Simulation summary

Ni2CoV2Si4 (P3m1, no. 156)
functional: PET-OMat-S (machine-learned potential)
formation energy: -0.21 eV per atom

C3H3ClN2O3 (P21/m, no. 11)
functional: HSE06+D3(BJ)
remark: doubtful: it includes the strain energy of another functional's geometry
formation energy: -0.13 eV per atom